Calculations on the (0001) surface of Ru₃Pt intermetallic in P-3m1 (slab: large) with learned potential, on a structure that it relaxed and DFT didn't yield an adsorption energy of H by a learned potential, on a structure that it relaxed and DFT didn't of -0.23 eV.

Calculations on the (001) surface of NbGeAs in P4/nmm (slab: large) with learned potential, on a structure that it relaxed and DFT didn't yield an adsorption energy of H by a learned potential, on a structure that it relaxed and DFT didn't of -0.06 eV.